Calculations on D022-TiGa3 (#139) with r2SCAN meta-GGA yield a crystallographic density Dx of 6.91 g/cm^3, an energy relative to competing phases of -35 meV atom⁻¹, an E_coh per atom of 3.70 eV atom⁻¹ and a DOS at EF of 0.33 per eV per atom.

With r2SCAN meta-GGA, we obtain for BaSn(BO3)2 (#149) a crystallographic density Dx of 4.76 g/cm^3, an energy relative to competing phases of 81 meV atom⁻¹ and an E_coh per atom of 6.00 eV atom⁻¹.

With r2SCAN meta-GGA, we obtain for Ti4NbN5 (#87) a crystallographic density Dx of 6.04 g/cm^3, an energy relative to competing phases of 39 meV atom⁻¹, an E_coh per atom of 6.69 eV atom⁻¹ and a DOS at EF of 0.35 per eV per atom.

With r2SCAN meta-GGA, we obtain for Cs4MoO5 (#5) a crystallographic density Dx of 5.00 g/cm^3 and an E_coh per atom of 4.23 eV atom⁻¹.

With r2SCAN meta-GGA, we obtain for CaSnP2Se6 (#7) a crystallographic density Dx of 4.45 g/cm^3 and an E_coh per atom of 3.40 eV atom⁻¹.

With r2SCAN meta-GGA, we obtain for Tl2BiF5 (#5) a crystallographic density Dx of 7.75 g/cm^3, an energy relative to competing phases of 48 meV atom⁻¹ and an E_coh per atom of 3.57 eV atom⁻¹.

Calculations on cubic Rb2GeF6 with r2SCAN meta-GGA yield a crystallographic density Dx of 3.86 g/cm^3, an energy relative to competing phases of -61 meV atom⁻¹ and an E_coh per atom of 4.18 eV atom⁻¹.

Calculations on NH4OF5 (C2) with optB86b-vdW yield a crystallographic density Dx of 1.72 g/cm^3 and an energy relative to competing phases of -3 meV atom⁻¹.

Calculations on CuTh2(PO4)3 (#15) with r2SCAN meta-GGA yield a crystallographic density Dx of 5.40 g/cm^3, an energy relative to competing phases of -6 meV atom⁻¹ and an E_coh per atom of 6.25 eV atom⁻¹.

With r2SCAN meta-GGA, we obtain for Ir2NbGa (#139) a crystallographic density Dx of 15.12 g/cm^3, an energy relative to competing phases of 21 meV atom⁻¹, an E_coh per atom of 6.50 eV atom⁻¹ and a DOS at EF of 0.23 per eV per atom.

Calculations on CaMgC6P (#156) with r2SCAN meta-GGA yield a crystallographic density Dx of 2.38 g/cm^3, an energy relative to competing phases of 60 meV atom⁻¹, an E_coh per atom of 6.17 eV atom⁻¹ and a DOS at EF of 0.17 per eV per atom.

Calculations on SrMgSi (#62) with r2SCAN+rVV10 yield a crystallographic density Dx of 3.08 g/cm^3 and an E_coh per atom of 3.34 eV atom⁻¹.

With r2SCAN meta-GGA, we obtain for YbAl2ThO6 (#31) a crystallographic density Dx of 8.75 g/cm^3, an energy relative to competing phases of 42 meV atom⁻¹ and an E_coh per atom of 6.74 eV atom⁻¹.

With r2SCAN meta-GGA, we obtain for LiBaF3 (#221) a crystallographic density Dx of 5.29 g/cm^3, an energy relative to competing phases of -18 meV atom⁻¹ and an E_coh per atom of 5.05 eV atom⁻¹. In experiments on it, the density is 5.2 g/cm³.

Calculations on Ba3Ge4 (#71) with r2SCAN meta-GGA yield a crystallographic density Dx of 5.43 g/cm^3, an energy relative to competing phases of 46 meV atom⁻¹, an E_coh per atom of 3.73 eV atom⁻¹ and a DOS at EF of 0.54 per eV per atom.

With r2SCAN+rVV10, we obtain for Rb2Cu2TiS4 (#132) a crystallographic density Dx of 3.88 g/cm^3, an energy relative to competing phases of -84 meV atom⁻¹ and an E_coh per atom of 4.26 eV atom⁻¹.

With DFT (PBEsol), we obtain for MgIr4Al3 (#123) a crystallographic density Dx of 13.37 g/cm^3 and a DOS at EF of 0.14 per eV per atom.

Calculations on K2Ca4USi4O16 (P-1) with r2SCAN meta-GGA yield a crystallographic density Dx of 3.59 g/cm^3, an energy relative to competing phases of 3 meV atom⁻¹ and an E_coh per atom of 6.12 eV atom⁻¹.

With r2SCAN+rVV10, we obtain for CaSiS3 (#64) a crystallographic density Dx of 2.34 g/cm^3 and an E_coh per atom of 4.69 eV atom⁻¹.

With r2SCAN meta-GGA, we obtain for Mo2NiAl2B2 (#65) a crystallographic density Dx of 6.80 g/cm^3, an energy relative to competing phases of 38 meV atom⁻¹, an E_coh per atom of 5.59 eV atom⁻¹ and a DOS at EF of 0.33 per eV per atom.

With DFT (PBEsol), we obtain for T2-W5SiB2 a crystallographic density Dx of 16.09 g/cm^3 and a DOS at EF of 0.51 per eV per atom.

Calculations on LiSr2AuSb2 (#187) with DFT-LDA yield a crystallographic density Dx of 6.60 g/cm^3 and a DOS at EF of 0.01 per eV per atom.

Calculations on Li2AgBi (#216) with HSE06 hybrid DFT yield a crystallographic density Dx of 7.01 g/cm^3 and an energy relative to competing phases of -10 meV atom⁻¹.

Calculations on YPdIn2 (#63) with r2SCAN meta-GGA yield a crystallographic density Dx of 8.02 g/cm^3, an energy relative to competing phases of 8 meV atom⁻¹, an E_coh per atom of 4.02 eV atom⁻¹ and a DOS at EF of 0.39 per eV per atom.

With r2SCAN meta-GGA, we obtain for Ca6Y2NiPt (#38) a crystallographic density Dx of 3.27 g/cm^3 and an E_coh per atom of 3.43 eV atom⁻¹.

With r2SCAN+rVV10, we obtain for SrAu4Zn (#187) a crystallographic density Dx of 12.70 g/cm^3, an energy relative to competing phases of 62 meV atom⁻¹, an E_coh per atom of 3.59 eV atom⁻¹ and a DOS at EF of 0.36 per eV per atom.

Calculations on CaTi3N4 (#12) with r2SCAN meta-GGA yield a crystallographic density Dx of 4.76 g/cm^3, an E_coh per atom of 6.14 eV atom⁻¹ and a DOS at EF of 0.321 per eV per atom.

With r2SCAN meta-GGA, we obtain for LiWN2 (#194) a crystallographic density Dx of 9.38 g/cm^3 and an energy relative to competing phases of 109 meV atom⁻¹.

Calculations on Mg6NiZn2 (#189) (spin polarisation off) with r2SCAN meta-GGA yield a crystallographic density Dx of 3.39 g/cm^3, an E_coh per atom of 2.06 eV atom⁻¹ and a DOS at EF of 0.342 per eV per atom.

Calculations on PtCu (P63/mmc) with r2SCAN meta-GGA yield a crystallographic density Dx of 15.75 g/cm^3 and a DOS at EF of 0.39 per eV per atom. As measured, PtCu (hongshiite, R-3m) has a density of 15.75 g/cm³.

Calculations on HfTi2Ta2Sb (P4/mmm) with r2SCAN meta-GGA yield a crystallographic density Dx of 11.24 g/cm^3, an energy relative to competing phases of 122 meV atom⁻¹, an E_coh per atom of 5.88 eV atom⁻¹ and a DOS at EF of 0.94 per eV per atom.

Calculations on CaNiGe (#62) with DFT (PBEsol) yield a crystallographic density Dx of 5.46 g/cm^3 and a DOS at EF of 0.64 per eV per atom.